First-principles data

ωB97M-V/SMD//B3LYP-D4 gives H2PO4⁻-assisted hydrolysis of the Si–O bond in Si(OSiH3)(OH)2-OSiH3 (SiO2 cluster model) in aqueous solution (3 additional explicit water molecules, 1 M etchant, associative mechanism) (remark: this method missed its lab check) a contribution of the gas-phase electronic energy to Δ‡G at T = 25 °C of -66.5 kJ mol⁻¹, a contribution of implicit solvation to the free energy of activation at 25 °C of 72.1 kJ mol⁻¹, a ZPE contribution to ΔG‡ at 25 °C of -2.7 kJ mol⁻¹, a ΔH_therm contribution to ΔG‡(25 °C) of -2.2 kJ mol⁻¹ and a −TΔS contribution to ΔG‡ at 25 °C of 60.9 kJ mol⁻¹.

ωB97M-V/SMD//B3LYP-D4 predicts that the aqueous cleavage of the Si-N bond of Si(OH)3-NHSiH3 (a cluster model of silicon nitride) by NH2OH (by its O) (3 additional explicit water molecules, 1 M etchant, associative mechanism) (remark: this method missed its lab check; ωB97M-V's Si-N barriers are far below those from measured etch rates) has a contribution of the gas-phase electronic energy to Δ‡G at T = 25 °C of 25.7 kJ mol⁻¹, a contribution of implicit solvation to the free energy of activation at 25 °C of -17.0 kJ mol⁻¹, a ZPE contribution to ΔG‡ at 25 °C of 15.4 kJ mol⁻¹, a ΔH_therm contribution to ΔG‡(25 °C) of -3.8 kJ mol⁻¹ and a −TΔS contribution to ΔG‡ at 25 °C of 60.7 kJ mol⁻¹.

ωB97M-V/SMD//B3LYP-D4 predicts that Si-N bond breaking by acid hydrolysis (H3O⁺ in water, Si3N4 cluster model Si(NHSiH3)2F-NHSiH3) (3 additional explicit water molecules, 1 M etchant, associative mechanism) (remark: this method missed its lab check; ωB97M-V's Si-N barriers are far below those from measured etch rates) has a contribution of the gas-phase electronic energy to Δ‡G at T = 25 °C of -54.1 kJ mol⁻¹, a contribution of implicit solvation to the free energy of activation at 25 °C of 35.5 kJ mol⁻¹, a ZPE contribution to ΔG‡ at 25 °C of 10.6 kJ mol⁻¹, a ΔH_therm contribution to ΔG‡(25 °C) of -0.2 kJ mol⁻¹ and a −TΔS contribution to ΔG‡ at 25 °C of 54.8 kJ mol⁻¹.

ωB97M-V/SMD//B3LYP-D4 predicts that aqueous-phase silicon–nitrogen bond hydrolysis assisted by H2SO4 in silicon nitride modeled as the Si(NH2)3-NH2 cluster (associative route in 1 M pre-associated etchant with 3 extra explicit solvent waters) (remark: this method missed its lab check; ωB97M-V's Si-N barriers are far below those from measured etch rates) has a contribution of the gas-phase electronic energy to Δ‡G at T = 25 °C of 19.1 kJ mol⁻¹, a contribution of implicit solvation to the free energy of activation at 25 °C of 45.9 kJ mol⁻¹, a ZPE contribution to ΔG‡ at 25 °C of -15.1 kJ mol⁻¹, a ΔH_therm contribution to ΔG‡(25 °C) of 1.9 kJ mol⁻¹ and a −TΔS contribution to ΔG‡ at 25 °C of -4.5 kJ mol⁻¹.

ωB97M-V/SMD//B3LYP-D4 gives the aqueous cleavage of the Si-O bond of SiF-O at a corner of the cage Si4O6, whose other corners bear H (a cluster model of SiO2) by H3PO4 (3 additional explicit water molecules, 1 M etchant, associative mechanism) (remark: this method missed its lab check) a contribution of the gas-phase electronic energy to Δ‡G at T = 25 °C of -68.4 kJ mol⁻¹, a contribution of implicit solvation to the free energy of activation at 25 °C of 42.4 kJ mol⁻¹, a ZPE contribution to ΔG‡ at 25 °C of 3.6 kJ mol⁻¹, a ΔH_therm contribution to ΔG‡(25 °C) of -2.0 kJ mol⁻¹ and a −TΔS contribution to ΔG‡ at 25 °C of 60.7 kJ mol⁻¹.

ωB97M-V/SMD//B3LYP-D4 gives the aqueous cleavage of the Si-F bond of Si(OH)3-F by water (helped by H3PO4) (3 further explicit waters, etchant at 1 mol/L, associative path) (remark: this method missed its lab check) a contribution of the gas-phase electronic energy to Δ‡G at T = 25 °C of -14.9 kJ mol⁻¹, a contribution of implicit solvation to the free energy of activation at 25 °C of 26.0 kJ mol⁻¹, a ZPE contribution to ΔG‡ at 25 °C of 7.3 kJ mol⁻¹, a ΔH_therm contribution to ΔG‡(25 °C) of -4.8 kJ mol⁻¹ and a −TΔS contribution to ΔG‡ at 25 °C of 62.7 kJ mol⁻¹.

ωB97M-V/SMD//B3LYP-D4 predicts that Si-O bond breaking by HF2⁻ in the water-solvated Si(CH3)(OH)2-OSiH3 cluster model of a low-permittivity organosilicate (3 additional explicit water molecules, 1 M etchant, associative mechanism) (remark: this method missed its lab check) has a contribution of the gas-phase electronic energy to Δ‡G at T = 25 °C of -74.1 kJ mol⁻¹, a contribution of implicit solvation to the free energy of activation at 25 °C of 68.1 kJ mol⁻¹, a ZPE contribution to ΔG‡ at 25 °C of 9.0 kJ mol⁻¹, a ΔH_therm contribution to ΔG‡(25 °C) of -2.5 kJ mol⁻¹ and a −TΔS contribution to ΔG‡ at 25 °C of 57.2 kJ mol⁻¹.

ωB97M-V/SMD//B3LYP-D4 gives the aqueous cleavage of the B-O bond of B(OH)2-OPO(OH)2 (a cluster model of borophosphosilicate glass) by HF (3 further explicit waters, etchant at 1 mol/L, associative path) (remark: this method missed its lab check) a contribution of the gas-phase electronic energy to Δ‡G at T = 25 °C of 45.6 kJ mol⁻¹, a contribution of implicit solvation to the free energy of activation at 25 °C of -17.8 kJ mol⁻¹, a ZPE contribution to ΔG‡ at 25 °C of -1.3 kJ mol⁻¹, a ΔH_therm contribution to ΔG‡(25 °C) of -3.6 kJ mol⁻¹ and a −TΔS contribution to ΔG‡ at 25 °C of 8.0 kJ mol⁻¹.